Computed values

PET-OMat-S (machine-learned potential) gives ordered LiMg0.5Hg0.5N [R3m, rhombohedral] a formation energy of -0.17 eV/atom.
PBEsol gives Nb3SnO6 [P6322, hexagonal] a formation energy of -2.31 eV/atom.